First-principles data

Within r2SCAN+D3(BJ), a (11-20)-oriented BiC2GaSc4 surface (P-6m2) (d_slab = 8.4 Å) is found to have a calculated E_g of 0.0 eV.